Computed values

| formula | space group | case | functional | strain normal to the (0001) plane [%] |
|---|---|---|---|---|
| Rh2CoPtAl4 | R-3m | +2% biaxial strain in the (0001) plane | DFT (PBEsol) | -1.238 |
| Sn3S4Te2 | P3m1 | +1% biaxial strain in the (0001) plane | r2SCAN+D3(BJ) | -1.109 |
| trigonal Mn2Ga2Si | P-3m1 | (0001)-plane biaxial strain: -1% | DFT (PBEsol) | 0.341 |
| rhombohedral Sb3AsS3 | R-3m | (0001)-plane biaxial strain: -0.75% | r2SCAN+D3(BJ) | 1.133 |
| Mg2Sc2Pt3 | R-3m | -3% biaxial strain in the (0001) plane | DFT (r2SCAN) | 3.471 |
| trigonal W2VSe4Te2 | P3m1 | (0001)-plane biaxial strain: -3% | rVV10 | 1.833 |
| trigonal SiSb4Te7 | P-3m1 | (0001)-plane biaxial strain: +2.4% | r2SCAN+rVV10 | -2.642 |
| trigonal Ir2CoPdSi2 | P3m1 | (0001)-plane biaxial strain: -2% | DFT (r2SCAN) | 3.007 |